- Li2MgBr4 [Cmmm], +2.25% shear strain between [100] and [001]: HSE06+BSE refractive index at 589 nm including excitonic effects 2.027
- Ba2HFI2 [P-4m2]: PET-MAD-S 1.6+D3(BJ) (machine-learned potential) (remark: without LO-TO splitting) ω_max(Γ) 765 1/cm
- Ag2ZnGeSe2S2 [C2]: PET-OMAD-S (machine-learned potential) modulus of rigidity (Hill average) 19.45 GPa, isotropic Young's modulus in the Voigt–Reuss–Hill (VRH) scheme 52.73 GPa, highest phonon frequency at q = 0 for the cell used in the calculation 350.3 1/cm, mixing enthalpy with respect to I-42m Ag2ZnGeS4 and I-42m Ag2ZnGeSe4 1.752 meV per atom, Poisson's ratio (Voigt–Reuss–Hill average) 0.356, vL (polycrystal) 4.038 km s⁻¹
- YSe2 [C2/m]: DFT (PBEsol) highest phonon frequency at q = 0 for the cell used in the calculation 277.9 1/cm